Computed values

Q: What does rVV10 give for Na2IrNi [R3m]?
A: The net magnetization is 0.28 Bohr magnetons per atom.

Task: estimate the HSE06 result for Sr2Li2SiGe [P4mm].
Answer: lowest optical-branch frequency at the BZ center (negative for an imaginary mode) 95.97 cm^-1

Q: What does PBEsol give for WPt2 [I4/mmm]?
A: The density of electronic states g(E) within roughly 0.2 eV on either side of the Fermi level is 0.537 states/eV per atom and the mean Fermi velocity ⟨vF⟩ is 2.456 10⁵ m/s.

Task: estimate the N12-SX result for In3AlAs3Sb [Pmm2] (at 0.5 GPa).
Answer: calculated minimum direct band gap 0.665 eV